Simulation summary

OFR2 predicts that TaAu2 in P6/mmm has a formation energy per atom of -0.07 eV per atom.

MACE-MPA-0 (machine-learned potential) gives WMoV4Ti2Ge4 in Cm a formation energy per atom of -0.14 eV per atom.

HSE06 predicts that Ca2Pt2Pd2P3 in I-4m2 has a formation energy per atom of -1.10 eV per atom.

PBEsol gives Li2Ba7Sn2P12O40 in P-1 a formation energy per atom of -2.59 eV per atom.

PBEsol gives Mg4BeTe5 in I-4 a formation energy per atom of -0.71 eV per atom.

HSE06 predicts that MoSeTe in C2/m (remark: doubtful: it includes the strain energy of another functional's geometry) has a formation energy per atom of -0.24 eV per atom.

PBEsol predicts that SnSi6C3Ge4 in R3m has a formation energy per atom of 0.34 eV per atom.

r²SCAN+SOC gives Hg5S2Se2Te in C2/m (remark: doubtful: it includes the strain energy of another functional's geometry) a formation energy per atom of -0.11 eV per atom.

PBEsol gives Pd5IrSi3 in I-4m2 a formation energy per atom of -0.68 eV per atom.

WC predicts that Mg5Se4Te in I4/mmm (remark: doubtful: it includes the strain energy of another functional's geometry) has a formation energy per atom of -1.16 eV per atom.

r²SCAN+D3(BJ) gives Sn3HfSe8 in P-3m1 a formation energy per atom of -0.68 eV per atom.

r²SCAN predicts that ReTiV2S8 in Pmm2 (remark: doubtful: it includes the strain energy of another functional's geometry) has a formation energy per atom of -1.04 eV per atom.

PET-MAD-S 1.6 (machine-learned potential) predicts that VAuS2 in R-3m has a formation energy per atom of -0.76 eV per atom.

LDA predicts that Re3Ir in Pm-3m has a formation energy per atom of -0.10 eV per atom.

r²SCAN+rVV10 gives In2Te3 (diindium tritelluride) in Imm2 a formation energy per atom of -0.41 eV per atom. In experiments on In2Te3 (cubic, F-43m), the formation enthalpy is -191 kJ/mol.

r²SCAN predicts that K2SiH6 in Fm-3m has a formation energy per atom of -0.25 eV per atom.

PBEsol predicts that GaRuMn2N in P4/mmm has a formation energy per atom of -0.30 eV per atom.

vdW-DF2 gives Al3In4P6Sb in R3m a formation energy per atom of -0.39 eV per atom.

PBEsol predicts that VTa3C2P2 in P-3m1 has a formation energy per atom of -0.83 eV per atom.

PET-OMAD-S (machine-learned potential) gives ordered Ta0.5Nb0.5C in C2/m (atomic ordering with C2/m symmetry) a formation energy per atom of -0.66 eV per atom.

r²SCAN gives Ga4AgCuPt2 in Pm a formation energy per atom of -0.35 eV per atom.

r²SCAN gives Ga2Pd9Ta in I4/mmm (ordered, space group I4/mmm, 56% unlike pairs) a formation energy per atom of -0.52 eV per atom.

HSE06 predicts that In3Y6O2 in I4/mmm has a formation energy per atom of -1.43 eV per atom.

LAK gives ZrTaGaC in P-3m1 (remark: doubtful: it includes the strain energy of another functional's geometry) a formation energy per atom of -0.66 eV per atom.